Calculated properties

1. HCl(ads) → Cl(ads) + H(ads) on Al/Co-terminated CoAl(110) with a preadsorbed Cl coverage of 7.7 nm⁻², 0.91 nm² cell: optB88-vdW//rev-vdW-DF2 (remark: the same calculation in rev-vdW-DF2 missed its lab check on clean surfaces' barriers; any barrier to entering the layer is left out; the saddle is mainly another motion than the bond's breaking) transition-state energy relative to the gas-phase reactant 0.04 eV
2. 4H-carborundum, (V_Si + Sc_Si) complex, on the quasi-cubic site of Si and the quasi-cubic site of Si, net spin 1 μB at charge 0 and 2 μB at charge -1: HISS + one-dimensional multiphonon theory with HSE06 coupling (remark: the same atoms are lower as another defect; the spin is unsure; may be a broken-symmetry spin state; from an extrapolated curve; other routes probably dominate; such values missed their lab check badly, and real capture can be far faster) hole capture cross section by direct multiphonon emission at 300 K for the defect in charge state -1 3.1e-16 cm²
3. aqueous cleavage of the Si-O bond of Si(OPO(OH)2)(OSiH3)2-OSiH3 (a cluster model of SiO2) by H3PO4, 3 further explicit waters, etchant at 1 mol/L, associative path: ωB97M-V/C-PCM//B3LYP-D4 (remark: this method missed its lab check) ΔG of the reactant complex vs. separated reactants (25 °C) -14.6 kJ/mol
4. rutile-phase TiO2 doped substitutionally with 2 In in place of Ti and interstitially with 2 H per 8 formula units, lowest arrangement found, stress-free, space group Pm, the ideal rutile cell's axes a ≤ b, single domain at 0 K and fixed strain: r2SCAN+rVV10 with PBEsol's Born charges and ε∞ (remark: this method missed its lab check; another form of the cell is lower in this method; the cell is polar, so this may be a frozen ferroelectric's response; undoped rutile TiO2 comes out much too soft) average static dielectric constant 64.5, static dielectric constant along a 70.3, total (electronic + ionic) dielectric constant along b 73.5, ε_c(0) 49.6
5. stepped Ir(100) surface with a single Mn adatom at a close-packed step: transition-state theory on PBEsol with r2SCAN+rVV10's prefactor (remark: the same calculation in r2SCAN+rVV10 missed its lab check on barriers) step-down hop rate per path at 25 °C 7e-08 s⁻¹, step-down hop rate per path at 100 °C 0.00065 s⁻¹, step-down hop rate per path at 250 °C 22 s⁻¹, step-down hop rate per path at 400 °C 7200 s⁻¹
6. amorphous InGaZnO4 (cooled at 3 K/ps), O atom (bonded to 2 In and 2 Zn at 2.02 to 2.12 Å), defect-free, quenched sample 6: LAK on r2SCAN geometries (remark: such values missed their lab check; a learned potential made the glass) C_Q (e²qQ/h) of ¹⁷O 2.70 MHz
7. reaction Hf(CH3)(NH2)Cp2* → Hf(CH3)Cp2* + NH2* on Hf/N-terminated HfN(100): harmonic transition-state theory on optB88-vdW//rev-vdW-DF2 (remark: the same calculation in rev-vdW-DF2 missed its lab check on barriers) log10(k_f/s⁻¹) at 200 °C 4.8, log10(k_f/s⁻¹) at 300 °C 6.3, log10(k_f/s⁻¹) at 400 °C 7.4, base-10 logarithm of the per-site reverse rate constant in s⁻¹ at 300 °C and unit coverages 10.7
8. α-Al2O3(0001) bearing 15.3 bridging OH per nm² (hydroxylated), reaction O-H* + O-Zn(OH)* → (O)2Zn* + H2O (condensation; following O-H* + ZnMe2 → O-ZnMe* + CH4 and then O-ZnMe* + H2O → O-Zn(OH)* + CH4; the grafted Zn is bonded to one O and two OH of the surface), 1.37 nm² cell: transition-state theory on r2SCAN+rVV10 (remark: not checked against measurements; the products lie above the transition state) lg(k/s⁻¹) for passage through the transition state at 100 °C -1.3, lg(k/s⁻¹) for passage through the transition state at 200 °C 1.4, lg(k/s⁻¹) for passage through the transition state at 300 °C 3.2, lg(k/s⁻¹) for passage through the transition state at 400 °C 4.4
9. trigonal divanadium nitride (P-31m, #162), migration of the iron interstitial: PBEsol on r2SCAN geometries (remark: not checked against measurements) migration energy in the (001) plane 1.62 eV, migration barrier in all three dimensions 2.08 eV, highest saddle-point energy along the Fe diffusion path relative to bulk Fe 4.96 eV
10. near-interface O vacancy in SiO2/Si(110), 5.1 Å into the amorphous SiO2 from interface 1, at a site bonded to 2 Si: r2SCAN (remark: one site in one model; shallow levels aren't counted) defect charge stable across the Si bandgap 0.00 e
11. diffusion of the pair of substitutional Cl and a vacancy on Si sites along the (211) twin boundary in C11b MoSi2: PBEsol (remark: not checked against measurements) point-defect segregation energy from bulk MoSi2 (negative if exothermic) -1.83 eV
12. a-InGaZnO (In:Ga:Zn = 4:1:1), In atom (bonded to 5 O; to 6 O without the defect; 2.55 Å from the defect) at an O vacancy (charge +2; the missing O was bonded to 3 In and 2 Zn; nearest metals In at 2.3 Å, Zn at 2.5 Å, In at 2.5 Å, Zn at 2.5 Å and In at 2.6 Å): HSE06 on r2SCAN geometries (remark: such values missed their lab check, which had only other elements; a learned potential made the glass; includes a lasting rearrangement of the glass) ¹¹⁵In quadrupolar coupling constant C_Q 226 MHz
13. hydroxylated monoclinic HfO2(-111), with 2.3 terminal OH and 2.3 bridging OH per nm², F atom (bonded to C) of intact adsorbed CH2F2, coverage 0.76 per nm²: r2SCAN ΔSCF on r2SCAN+rVV10 geometries (remark: not checked against measurements) F 1s binding energy shift relative to F bonded to C in gas-phase CH2F2 -0.61 eV, initial-state contribution to the fluorine 1s chemical shift from fluorine bonded to carbon in CH2F2 vapour 0.71 eV, screening contribution to the F 1s binding energy shift with respect to F bound to C in gaseous CH2F2 -1.32 eV
14. CuAu-I ordered InGaAs2 (P-4m2), In on As's site, In and Ga in alternate (001) planes (the real alloy is mostly random), charge +2, atom: Ga with 3 As at 2.43 to 2.49 Å and 1 In at 2.57 Å, 2.6 Å from the defect: r2SCAN ΔSCF (remark: such values missed their lab check, which had only other elements; the ground state's spin is unsure; one k-point can split like atoms by about 0.3 eV) Ga 2p core-level shift (CLS) referenced to the ideal bulk crystal -0.07 eV, initial-state contribution to the Ga 2p core-level shift relative to the perfect crystal 0.10 eV, final-state contribution to the Ga 2p core-level shift relative to the perfect crystal -0.17 eV
15. reaction Ti(N(CH3)2)2Cl2* → Ti(CH3NCH2)(N(CH3)2)Cl2* + H* on Al-terminated Al3Ti(110) precovered with 2.9 CH3CH(CH2)CH3 per nm², 1.4 nm² cell: RPBE//rev-vdW-DF2 (remark: the layer rearranges into a higher form than its reference, and a lower one may exist; the search may have missed a lower arrangement of the layer; the reactant is unbound in this method, so this means little) forward activation barrier from the adsorbed reactant 1.42 eV
16. parallel bilayer of GaSe-type AlSe in AbbA BccB stacking, sites lettered from the bottom, anions in capitals: rev-vdW-DF2 (remark: not checked against measurements) VBM energy with the top-side vacuum level set to zero -5.781 eV, conduction band edge with respect to the vacuum level above the slab -4.123 eV
17. F solute atom in the [001]-tilt Σ5 (210) symmetric grain boundary of bcc W, substituting on the most compressed W site, one solute atom per 0.90 nm²: r2SCAN (remark: this method missed its lab check; the solute relaxes over 1 Å off that site) ΔE_seg (bulk W substitutional reference, negative = exothermic segregation) -2.08 eV
18. α-quartz SiO2(0001) with 9.7 geminal silanols per nm², then modified (OH replaced by Cl: 9.7 per nm²), recoil ejection of SiCl3 from the surface, kick along the outward normal to the group SiCl3 as a whole, which has 1 Si-O bond to the surface and whose Si lies 1.94 Å below the highest atom, 1.44 nm² cell at 0 K: PBEsol on r2SCAN geometries (remark: not checked against measurements) unrelaxed binding energy of SiCl3 (cost of removal as a neutral unit, all atoms fixed) 5.40 eV
19. gaseous VCp(OH)⁻, quintet, anion of: (cyclopentadienyl)(hydroxo)vanadium: ωB97X-D3(BJ) (remark: the ion is at best metastable) smallest vanadium–carbon internuclear separation (central atom to ligand) 2.341 Å, maximum V–C distance (central atom to ligand) 2.354 Å, d(V–O) 1.916 Å, θ(Cp-V-O) 136 deg
20. zinc-blende gallium(III) antimonide (F-43m, #216), (V_Sb + Ga_Sb) complex, in its lowest form at each charge: HSE06 (remark: not checked against measurements) P_min (q = 0), lowest principal value of the elastic dipole tensor P_ij (P > 0 for expansion) -16.2 eV, intermediate eigenvalue of the elastic dipole tensor in charge state 0 (positive for lattice expansion) -4.3 eV, P_1 in the 0 charge state (elastic dipole principal values ordered P_1 ≥ P_2 ≥ P_3, positive for dilatation of the crystal) -0.9 eV
21. clean Cu(111), band of the C-O stretch of CO bonded to Mo (the lower in wavenumber of 2 such; 4 modes per cell) at the reacting site after the step Mo(CO)6 → Mo(CO)5* + CO*, 0.9 nm² cell: r2SCAN+rVV10 (remark: such values missed their lab check in r2SCAN+rVV10; the product may have lower forms) harmonic wavenumber of the lowest mode in the band 1967 cm^-1, harmonic frequency ω of the band's highest-frequency mode 2032 cm^-1
22. AlN(0001) surface with three F atoms per four surface Al atoms, surface Al atom (bonded to 3 N, and to N of the adsorbate; 1.7 Å below the adsorbate-free surface's top heavy atom) beside intact adsorbed HNMe2, coverage 1.00 per nm²: PBEsol ΔSCF on r2SCAN+rVV10 geometries (remark: its lab check passed, but had no case like this; the slab has an unscreened polarization field; the slab's own field lowers the top's lines by roughly 0.55 eV against the substrate's; a bond of the surface opens) XPS chemical shift of Al 2p3/2 from the substrate component 0.09 eV
23. non-crystalline In-Ga oxide of metal composition In:Ga = 3:1, In atom (neighbours O at 2.06, 2.09, 2.18, 2.24 and 2.28 Å; nearest metal Ga at 3.03 Å; 2.2 Å from the defect) at an O vacancy with one H 3.9 Å away (charge 0; as H on metal; the missing O was bonded to 1 In and 2 Ga; the metals nearest to the vacant site are Ga at 1.4 Å, In at 2.2 Å, In at 2.5 Å, In at 2.6 Å and In at 3.6 Å): LAK on r2SCAN geometries (remark: not checked against measurements; a learned potential made the glass; the isotropic part lacks core polarization; this form is never the stable one in HSE06) isotropic hyperfine constant A_iso of ¹¹⁵In 373 MHz, smallest-magnitude principal value of the ¹¹⁵In hyperfine tensor 346 MHz, ¹¹⁵In hyperfine coupling tensor principal component (intermediate in magnitude) 347 MHz, largest-magnitude principal value of the ¹¹⁵In hyperfine tensor 425 MHz
24. sphalerite (zinc monosulfide), (Al_Zn + Ag_Zn) complex, charge 0, atom: Ag with 4 S at 2.48 to 2.51 Å, part of the defect: HSE06 ΔSCF on r2SCAN geometries (remark: such values missed their lab check, which had only other elements) Ag 3d core-level binding energy shift relative to substitutional Ag on the Zn site in charge state -1 0.48 eV
25. amorphous In-Ga oxide (In:Ga = 2:1), In atom (bonded to 5 O; to 6 O without the defect; 2.65 Å from the defect) at an O vacancy (charge +2; the missing O was bonded to 4 In; nearest metals In at 2.2 Å, In at 2.4 Å, In at 2.6 Å, In at 2.7 Å and In at 3.5 Å): r2SCAN (remark: not checked against measurements; a learned potential made the glass; without the cell's charged background, about 0.2 eV higher per unit of positive charge; with the core hole its sign may differ) initial-state In 1s core-level binding energy shift relative to the In average in the defect-free film 0.48 eV, initial-state ΔBE(In 1s) vs. the same atom without the defect 0.16 eV
26. clean GaP(110), reaction H2S(g) → SH* + H* (dissociative adsorption; SH goes to the Ga atom and H to the P atom) at two bonded surface atoms (bare Ga and bare P), 1.25 nm² cell: r2SCAN+rVV10 (remark: its k-points omit Γ, so the gap may be too wide) slab HOMO energy vs. vacuum before reaction -5.79 eV, slab LUMO energy relative to vacuum before the reaction step -3.92 eV
27. shorted metal-ferroelectric-metal structure of Pca2_1 Hf0.5Zr0.5O2(001) with Ti-terminated TiN(111) as top and bottom electrodes, 8 cation planes thick, ordered alloy, rock-salt TiN strained to fit the film, abrupt single-domain model, polarization counted from cubic fluorite, with Ta in place of all the outermost cations and 1/2 O added for each outermost cation at its top interface, polarized away from the top interface, planes counted from the interface that the polarization points away from: r2SCAN+rVV10 (remark: not checked against measurements; the film became distorted at an interface) out-of-plane polar cation–anion displacement δ_z in cation plane 7 0.16 Å
28. [AlF(CH3CH(CH2)CH3)2] adsorbed on Ni2Al3(10-11) terminated by a layer of Al atoms: optB88-vdW//rev-vdW-DF2 (remark: the same calculation in rev-vdW-DF2 missed its lab check) adsorption energy E_ads (negative = bound) -2.32 eV, formation energy w.r.t. Al(s) + CH4(g) + HF(g) + H2(g) 1.22 eV
29. non-crystalline In-Ga oxide of metal composition In:Ga = 1:2, H atom (neighbours Ga at 1.57 Å (which has 4 O); nearest O at 2.60 and 2.63 Å) at an O vacancy holding two H (charge +2; as one H on metal and a hydroxyl; the missing O was bonded to 3 Ga; nearest metals Ga at 1.8 Å, Ga at 2.3 Å, Ga at 2.7 Å, Ga at 3.0 Å and Ga at 3.0 Å): r2SCAN (remark: such values missed their lab check, which had only other elements; a learned potential made the glass) ²H C_Q 0.073 MHz, electric field gradient asymmetry parameter 0.09
30. bilayer of one GaSe-type InS layer on one polar α-In2Se3-type Ga2Se3 layer, 1×1 on 1×1 cells, the polar layer strained to fit, the polar layer's dipole away from GaSe-type InS, which lies on its sixfold side: HSE06 on r2SCAN+rVV10 geometries (remark: not checked against measurements) calculated band gap 1.67 eV
31. surface reaction MoF6_ad → MoF5_ad + F_ad on Si-terminated Mo3Si(110) in the presence of 14.8 coadsorbed H per nm², 1.35 nm² cell: r2SCAN+rVV10//rev-vdW-DF2 (remark: the same calculation in rev-vdW-DF2 missed its lab check on clean surfaces' barriers; it binds differently on the clean surface) change in transition-state energy from the clean surface, with both energies relative to the gas -0.55 eV
32. silicon-doped wurtzite Zn0.67Mg0.33O (4.17% of the cation sites) with 4.17% compensating cation vacancies, stress-free, one quasi-random Zn28Mg16Si2O48 cell, single domain: r2SCAN+rVV10 (remark: not checked against measurements) elastic constant C11 187 GPa, elastic constant C12 109 GPa, elastic constant C13 92 GPa, elastic constant C33 160 GPa, elastic constant C44 41 GPa